Simulation summary

Formula  Symmetry  Method  Splitting of the top two valence bands [eV]
monoclinic C10H8Br2Fe  #4  r²SCAN+rVV10  0.00
monoclinic BaZnV2O7  #14  r2SCAN  0.00
monoclinic PbLuF5  #15  r2SCAN  0.01
CsSrZnCl5  C2/c  r²SCAN+rVV10  0.00